## tetragonal YRuIn5 (space group P4/mmm)
DFT (r2SCAN) results
formation energy: -0.40 eV/atom

## rhombohedral Rb2SrNb6Cl18 (space group R-3)
r²SCAN+rVV10 results
formation energy: -1.90 eV/atom

## hexagonal Sc2Mn12GaGe11 (space group P-6m2)
DFT (r2SCAN) results
formation energy: -0.28 eV/atom

## cubic Sc3Ni2Al (space group Fd-3m)
DFT (r2SCAN) results
formation energy: -0.50 eV/atom

## C12H8O4 (space group P-1)
r²SCAN+rVV10 results
formation energy: -0.37 eV/atom

## orthorhombic Ni2Si (space group Cmcm)
DFT (r2SCAN) results
formation energy: -0.44 eV/atom
observed: Ni2Si (orthorhombic, Pnma): formation enthalpy = -34.1 kcal/mol (298 K)

## rhombohedral Zr6RhZn (space group R-3)
DFT (r2SCAN) results
formation energy: -0.22 eV/atom

## orthorhombic MnFe (space group Imma)
DFT (r2SCAN) results
formation energy: 0.11 eV/atom

## tetragonal LaCuAl5 (space group P4/mmm)
DFT (r2SCAN) results
formation energy: -0.22 eV/atom

## C11H12N4S2 (space group P-1)
r²SCAN+rVV10 results
formation energy: 0.02 eV/atom

## orthorhombic V2N (space group Pbcn)
DFT (r2SCAN) results
formation energy: -1.09 eV/atom
observed: V2N (P-31m): formation enthalpy = -264.5 kJ/mol (298 K)

## orthorhombic Rb2KNaCl4 (space group Imma)
r²SCAN+rVV10 results
formation energy: -2.22 eV/atom

## rhombohedral FrAmO2(NO3)3 (space group R-3c)
DFT (r2SCAN) results
formation energy: -1.05 eV/atom

## triclinic Y13Ru2 (space group P-1)
DFT (r2SCAN) results
formation energy: -0.10 eV/atom

## tetragonal Zr4TaN4 (space group I4/m)
DFT (r2SCAN) results
formation energy: -1.66 eV/atom

## cubic TiGa3 (space group Pm-3m)
DFT (r2SCAN) results
formation energy: -0.33 eV/atom

## monoclinic Ag(NH3)I (space group P21/m)
r²SCAN+rVV10 results
formation energy: -0.36 eV/atom

## rhombohedral BaSb2B2O7 (space group R32)
DFT (r2SCAN) results
formation energy: -2.27 eV/atom

## monoclinic Cs3GeCl6 (space group P21/c)
r²SCAN+rVV10 results
formation energy: -1.78 eV/atom

## tetragonal NiRhGa2 (space group P4/mmm)
DFT (r2SCAN) results
formation energy: -0.50 eV/atom

## tetragonal MnPtHfO6 (space group P42nm)
r²SCAN+U results
formation energy: -2.09 eV/atom

## orthorhombic V12PdGe3 (space group Pmmm)
DFT (r2SCAN) results
formation energy: -0.32 eV/atom

## monoclinic Sc2Pd2Ga3Al (space group Cm)
DFT (r2SCAN) results
formation energy: -0.80 eV/atom

## Ba4PdCu3 (space group Pmm2)
DFT (r2SCAN) results
formation energy: -0.14 eV/atom